Formula, Space group, System, Functional, Remark, Formation energy E_f [eV]
A15 SnTa3, -, "neutral tin monovacancy, 32-atom supercell, Sn-rich conditions", MACE-MPA-0 (machine-learned potential), -, 3.5
TlInN2, P3m1, "neutral N interstitial, 32-atom cell, from the pure elements", DFT-PBEsol, -, 3.0
Ge, "P-3m1, No. 164", "neutral native germanium interstitial, 36-atom supercell, referenced to the pure elements", PET-OMat-S (machine-learned potential), -, 2.4
Au2P3, "C2/m, No. 12", "neutral nitrogen in an interstitial position, 30-atom supercell, Au-rich conditions", PBE+D3(BJ), doubtful: it includes the strain energy of another functional's geometry, 1.7